Calculated properties

formula; symmetry; system; theory; remark; result
ordered Mg0.2Cd0.8Te; R3m, no. 160; p-type transport; r2SCAN+SOC; -; "highest power factor normalised by the relaxation time at 300 K 3.7 ×10¹⁰ W/(m K² s); highest power factor normalised by the relaxation time at 600 K 11 ×10¹⁰ W/(m K² s); highest power factor normalised by the relaxation time at 900 K 21 ×10¹⁰ W/(m K² s)"
AgRhGeS4; Imma, no. 74; p-type transport; HSE06+SOC; -; peak thermoelectric power factor per relaxation time at 300 K for a thermopower magnitude of 100 μV/K or more 16 ×10¹⁰ W/(m K² s)
15R-ZnS; R3m, no. 160; p-type transport; r2SCAN+SOC; -; highest power factor normalised by the relaxation time at 300 K 9.7 ×10¹⁰ W/(m K² s)
Sc4In2O9; P-3c1, no. 165; p-type transport; HSE06+SOC; -; "highest power factor normalised by the relaxation time at 300 K 18 ×10¹⁰ W/(m K² s); highest power factor normalised by the relaxation time at 600 K 28 ×10¹⁰ W/(m K² s); highest power factor normalised by the relaxation time at 900 K 31 ×10¹⁰ W/(m K² s)"
Ba7Pd(BO3)6; R-3; holes; HSE06+SOC; The holes are so heavy that they may hop rather than move in bands, which the calculation assumes; "highest power factor normalised by the relaxation time at 300 K 8.6 ×10¹⁰ W/(m K² s); highest power factor normalised by the relaxation time at 600 K 8.9 ×10¹⁰ W/(m K² s); highest power factor normalised by the relaxation time at 900 K 8.8 ×10¹⁰ W/(m K² s)"
CaPdTeO6; P-31c, no. 163; p-type transport; r2SCAN+SOC; The holes are so heavy that they may hop rather than move in bands, which the calculation assumes; highest power factor normalised by the relaxation time at 300 K 15 ×10¹⁰ W/(m K² s)
51R-SiC; -; n-type carriers; r2SCAN+SOC; -; "highest power factor normalised by the relaxation time at 300 K 7.8 ×10¹⁰ W/(m K² s); highest power factor normalised by the relaxation time at 600 K 28 ×10¹⁰ W/(m K² s); highest power factor normalised by the relaxation time at 900 K 55 ×10¹⁰ W/(m K² s)"
Na2SrMg(PO4)2; C2/c, no. 15; p-type transport; r2SCAN+SOC; The holes are so heavy that they may hop rather than move in bands, which the calculation assumes; "highest power factor normalised by the relaxation time at 300 K 12 ×10¹⁰ W/(m K² s); highest power factor normalised by the relaxation time at 600 K 17 ×10¹⁰ W/(m K² s)"
SrCaZnSbAs; Cmc2_1, no. 36; n-type carriers; HSE06+SOC; -; peak thermoelectric power factor per relaxation time at 600 K for a thermopower magnitude of 100 μV/K or more 11 ×10¹⁰ W/(m K² s)
SnAs4Te7; P-3m1; electrons; HSE06+SOC; -; peak thermoelectric power factor per relaxation time at 300 K for a thermopower magnitude of 100 μV/K or more 1.9 ×10¹⁰ W/(m K² s)
Sr6P3N; R-3, no. 148; p-type transport; r2SCAN+SOC; "The undoped crystal's own electrons and holes change the coefficient by 10 μV/K or more up to 10¹⁸ per cm³ at 900 K, and the second set's often at heavier doping and lower temperature too. Those values hang on the gap, and on giving electrons and holes the same relaxation time. r2SCAN usually makes a gap too narrow; The holes are so heavy that they may hop rather than move in bands, which the calculation assumes"; "highest power factor normalised by the relaxation time at 600 K 3.6 ×10¹⁰ W/(m K² s); highest power factor normalised by the relaxation time at 900 K 4.3 ×10¹⁰ W/(m K² s)"
ordered Na0.5Li1.5Si3; Pnma, no. 62; p-type transport; HSE06+SOC; -; highest power factor normalised by the relaxation time at 900 K 16 ×10¹⁰ W/(m K² s)
WMo3Se4S4; P3m1, no. 156; n-type carriers; r2SCAN+SOC; The undoped crystal's own electrons and holes change the coefficient by 10 μV/K or more up to 10¹⁸ per cm³ at 600 K and up to 10¹⁹ at 900 K, and the second set's often at heavier doping and lower temperature too. Those values hang on the gap, and on giving electrons and holes the same relaxation time. r2SCAN usually makes a gap too narrow. HSE06 gives these bands a gap of 0.90 eV; "peak thermoelectric power factor per relaxation time at 300 K for a thermopower magnitude of 100 μV/K or more 4.3 ×10¹⁰ W/(m K² s); peak thermoelectric power factor per relaxation time at 600 K for a thermopower magnitude of 100 μV/K or more 8.2 ×10¹⁰ W/(m K² s); peak thermoelectric power factor per relaxation time at 900 K for a thermopower magnitude of 100 μV/K or more 20 ×10¹⁰ W/(m K² s)"
α-BaZrF6; -; p-type transport; r2SCAN+SOC; The holes are so heavy that they may hop rather than move in bands, which the calculation assumes; "highest power factor normalised by the relaxation time at 300 K 6.4 ×10¹⁰ W/(m K² s); highest power factor normalised by the relaxation time at 600 K 6.4 ×10¹⁰ W/(m K² s); highest power factor normalised by the relaxation time at 900 K 5.8 ×10¹⁰ W/(m K² s)"
ScV3O9; C2/c; holes; r2SCAN+SOC; The holes are so heavy that they may hop rather than move in bands, which the calculation assumes; "highest power factor normalised by the relaxation time at 600 K 10 ×10¹⁰ W/(m K² s); highest power factor normalised by the relaxation time at 900 K 11 ×10¹⁰ W/(m K² s)"
HfAl4C4; P-3m1, no. 164; n-type carriers; r2SCAN+SOC; The undoped crystal's own electrons and holes change the coefficient by 10 μV/K or more up to 10²⁰ per cm³ at 300 K, up to 10²¹ at 600 K and up to 10²¹ at 900 K, and the second set's often at heavier doping and lower temperature too. Those values, of which some even have their sign reversed, hang on the overlap, and on giving electrons and holes the same relaxation time. r2SCAN can close a real gap; "highest power factor normalised by the relaxation time at 300 K 0.29 ×10¹⁰ W/(m K² s); highest power factor normalised by the relaxation time at 600 K 1.1 ×10¹⁰ W/(m K² s); highest power factor normalised by the relaxation time at 900 K 2.1 ×10¹⁰ W/(m K² s)"